Q: What does r2SCAN+rVV10 give for the band of the Si-H stretch of SiH bonded to three Si (2 modes per cell) at the reacting site before the step AsH3(g) → AsH2* + H* (at two bonded surface atoms (bare Si and bare Si)) on otherwise H-saturated Si(110) surface (in-plane cell area of 1.3 nm²)?
A: The harmonic band position averaged over modes with intensities as weights is 2141 cm^-1, the anharmonic vibrational frequency in the Morse approximation is 2060 cm^-1 and the harmonic frequency with H replaced by D is 1539 cm^-1.

Task: estimate the rev-vdW-DF2 result for the band of the bend of OH bonded to Si (the lower in wavenumber of 2 such; one mode per cell) at the reacting site after the step O-HfCl3* + H2O → O-HfCl2(OH)* + HCl (earlier: HfCl4 binds at O-H and loses Cl as HCl) on α-cristobalite SiO₂(101) surface with 4.9 single silanol groups per nm² (in-plane cell area of 1.6 nm²) (remark: such values missed their lab check in r2SCAN+rVV10; the product may have lower forms; less sure, as it couples to atoms that were held).
Answer: harmonic normal-mode frequency 874 cm^-1